Task: estimate the r²SCAN+rVV10 result for amorphous Si88H12 at 2.167 g/cm³ (remark: a learned potential made the glass).
Answer: ⟨CN⟩ 3.988

Q: What does r²SCAN+rVV10 give for amorphous Sb22S60Se18?
A: The ⟨CN⟩ is 2.245 and the energy of formation is -0.063 eV per atom.

Task: estimate the DFT-r2SCAN result for W₇₀B₁₇Si₁₃ glass (remark: a learned potential made the glass).
Answer: ⟨CN⟩ 11.937 and mean bond distance 2.753 Å

Q: What does r²SCAN+rVV10 give for amorphous Se₈₄Sb₁₆?
A: The ⟨CN⟩ is 2.180 and the energy of formation is -0.020 eV per atom.